{"formula": "a free-standing (001) film of 6 cation layers cut from polar orthorhombic (Pca21) Hf0.5Zr0.5O2", "case": "polar axis c, Hf and Zr in alternate planes, 1×2 cell, with 2 × (OH⁻ added on the positive face and H⁺ added on the negative face), doped with 1 Zn for Hf and 1 O vacancy per 53 Å² cell, dopants in the outermost cation layer at the polarization's negative face", "xc": "r2SCAN+rVV10", "remark": "not checked against measurements; includes a lasting rearrangement of the host; sensitive to the arrangement of H; the k-mesh can miss a band edge", "ionization potential (IP) on the positive-polarization side [eV]": 6.57, "E_vac − E_VBM at the negative polar surface [eV]": 6.50, "electron affinity χ of the positively poled surface [eV]": 2.65, "electron affinity (negative polarization face) [eV]": 2.58, "calculated electronic band gap (counting any surface states) [eV]": 3.9}
{"formula": "InGaZnO4 (amorphous, quench rate = 270 K/ps)", "case": "O atom (neighbours Ga at 1.92 Å (which has 4 O), Zn at 2.16 Å (4 O), In at 2.16 Å (6 O), In at 2.23 Å (5 O); 1.53 Å from the defect) at an O vacancy (charge +2; the missing O was bonded to 1 In and 2 Ga; nearest metals Ga at 2.0 Å, In at 2.1 Å, In at 2.8 Å, Ga at 3.0 Å and Ga at 3.1 Å), broadened by 1 eV, energy scale aligned to the experimental peak of ZnO", "xc": "LAK with a full core hole on r2SCAN geometries", "remark": "such values missed their lab check; a learned potential made the glass", "E_onset (O K-edge, σ = 0.25 Mb) [eV]": 532.18, "normalized first moment of the O K-edge XAS spectrum over 528–548 eV [eV]": 537.99, "O K-edge XAS peak position (1st of 2 peaks) [eV]": 533.8, "energy position of oxygen K-edge XANES peak 2 of 2 [eV]": 537.5}
{"formula": "m-hafnium oxide", "case": "nearest-neighbor Ta_Hf–Sn_Hf pair, charge 0, spin 1/2, about C1 symmetry, nucleus: Sn with 7 O at 2.05 to 2.44 Å, part of the defect and with the most spin", "xc": "r2SCAN on HSE06 geometries", "remark": "this charge is never the stable one", "Voronoi spin population of the atom [electrons]": 0.353}
{"formula": "rutile-structured SnO2(110) after surface fluorination to 9.3 F/nm²", "case": "reaction Sn* + 4 F* + CH3SH(g) → Sn vacancy + SnF3(SCH3)(g) + HF(g) at a top Sn atom (originally bonded to 5 O and 1 F), periodic surface cell, 1.29 nm² in area", "xc": "HSE06-D3(BJ)//r2SCAN+rVV10", "remark": "r2SCAN+rVV10 missed its lab check on which materials etch; sensitive to the slab's thickness", "overall reaction energy, normalised to the number of atoms removed [eV]": 5.28}
{"formula": "amorphous oxide of Ga and Zn in the atomic ratio 2:1", "case": "O atom (neighbours Ga at 1.80 Å (which has 4 O), Ga at 1.83 Å (4 O)), quenched, defect-free, sample ID 6, 1 eV broadening applied, energy calibrant: measured ZnO peak", "xc": "r2SCAN with a full core hole", "remark": "such values missed their lab check; a learned potential made the glass", "E_onset (O K-edge, σ = 0.25 Mb) [eV]": 531.91, "normalized first moment of the O K-edge XAS spectrum over 528–548 eV [eV]": 538.44, "O K-edge XAS peak position (1st of 2 peaks) [eV]": 533.8, "energy position of oxygen K-edge XANES peak 2 of 2 [eV]": 536.9}
{"formula": "gaseous ZrCl2(OMe)", "case": "name: dichloro(methoxo)zirconium", "xc": "G0W0@ωB97X-D3(BJ)//ωB97X-D3(BJ)", "remark": "not checked against measurements", "electron binding energy of occupied level 13, numbered downward from the highest with degenerate levels taken together [eV]": 37.2, "electron binding energy of occupied level 14, numbered downward from the highest with degenerate levels taken together [eV]": 38.1}
{"formula": "non-crystalline SiOₓ of composition x = 1.5 (Si44O66 cell)", "case": "one NH3 molecule, energetically preferred site in one glass model, centered 2.45 Å from the nearest atom of the unperturbed network, closest approach N–Si at 2.10 Å, guest at rest", "xc": "r2SCAN+rVV10", "remark": "the glass is a bond-switching model", "guest harm. vib. freq. (7th highest, glass fixed) [1/cm]": 670, "guest harm. vib. freq. (8th highest, glass fixed) [1/cm]": 640, "guest harm. vib. freq. (9th highest, glass fixed) [1/cm]": 290, "guest harm. vib. freq. (10th highest, glass fixed) [1/cm]": 220, "guest harm. vib. freq. (11th highest, glass fixed) [1/cm]": 180, "guest harm. vib. freq. (12th highest, glass fixed) [1/cm]": 160}
{"formula": "4H-silicon carbide", "case": "nearest-neighbor F_i–Mg_Si pair, 4H polytype, charge -1, C1 but nearly Cs symmetry, local vibrational mode: the 6th highest of 6 found about its light atoms, in a phonon gap", "xc": "r2SCAN meta-GGA", "remark": "its lab check passed, but had no case like this; the structure changed as it relaxed; further local modes may be missing", "change in harmonic vibrational wavenumber when magnesium-26 replaces magnesium-24 in the defect center [1/cm]": -6.3, "isotopic shift Δω in the harmonic approximation (¹³C relative to ¹²C at a site 1.43 Å from the F of the defect) [1/cm]": -6.1}
{"formula": "interstitial H near the SiO2/Si(110) interface", "case": "d = 0.3 Å into Si from interface 1, 1-fold Si coordination for q = +1, 1-fold for q = -1", "xc": "r2SCAN meta-GGA", "remark": "one site in one model; its rebonding leaves an atom further out short of a bond; the same calculation in HSE06 missed its lab check", "defect effective U parameter centered on charge state 0 [eV]": -0.64}
{"formula": "V2AlC (vanadium aluminum carbide)", "sg": "P6_3/mmc", "case": "Ni_i migration", "xc": "RPBE on r2SCAN geometries", "remark": "not checked against measurements", "barrier to migration parallel to the (001) plane [eV]": 0.65, "upper-bound activation energy for migration in three dimensions [eV]": 5.93, "solution energy at the highest saddle point, relative to bulk Ni [eV]": 2.03}
{"formula": "the reaction MoI4* + H* → MoI3* + HI* on Si-terminated hexagonal MoSi2(10-11)", "xc": "RPBE//rev-vdW-DF2", "remark": "the surface itself rearranges; the path's real top is probably higher; only an estimate, as no saddle converged; further bonds break past the saddle; the top lies below the separated reactants or products", "activation energy relative to the separately adsorbed reactants [eV]": 0.78}
{"formula": "perovskite-type SrTiO3 in which barium replaces 2 of the strontium atoms and hafnium replaces 2 of the titanium atoms in 8 formula units", "case": "one SQS, stress-free, space group Cc, pseudocubic axes a ≤ b ≤ c, single domain at 0 K and fixed strain", "xc": "r2SCAN+rVV10 with PBEsol's Born charges and ε∞", "remark": "this method missed its lab check; the cell is polar, so this may be a frozen ferroelectric's response; omits the quantum motion that keeps real SrTiO3 non-polar", "lowest eigenvalue of ε(0)": 40.7, "middle eigenvalue of ε_static": 85.0, "static dielectric constant εs (largest principal component)": 90.9}